Computed values

We ran ωB97M-V//r2SCAN+rVV10 on the reaction Sc* + 3 H(Me2amd)(g) → Sc vacancy holding 3 H + Sc(Me2amd)3(g) (Me2amd = N,N'-dimethylacetamidinate) at a top Sc atom (originally bonded to 5 O) on Sc2O3 (bixbyite), (111) surface, no adsorbates (1.67 nm² slab cell) (remark: r2SCAN+rVV10 missed its lab check on which materials etch) and found that its ΔE_rxn per atom removed (overall reaction) is 0.88 eV.

When Mo5Si3 [I4/mcm] (structure type W5Si3, tensile axis ∥ [001], other σij = 0) is calculated with r2SCAN, the transverse strain along [100] at 1% tensile strain is -0.2 %, the transverse strain along [100] at 2.5% tensile strain is -0.6 %, the transverse strain along [100] at 5% tensile strain is -1.1 % and the transverse strain along [100] at 7.5% tensile strain is -1.6 %.